1. amorphous Si3N4 at surface coverages of 4.3 nm⁻² for NH2 and 4.3 nm⁻² for NH, band of the antisymmetric N-H stretch of weakly hydrogen-bonded NH2 bonded to Si (one mode per cell) at the reacting site after the step N-H* + Hf(NMe2)4 → N-Hf(NMe2)3* + HNMe2, A_cell = 1.2 nm²: GGA-PBEsol (remark: one small patch, and a learned potential made the glass; the product may have lower forms) mean internuclear distance r of the bonds taking part in the stretch 1.026 angstrom